Computed values

According to DFT (r2SCAN), the niobium boride NbB2 in #191 has a mean Bader charge on niobium of 1.39 e and a mean Bader charge on boron of -0.70 e.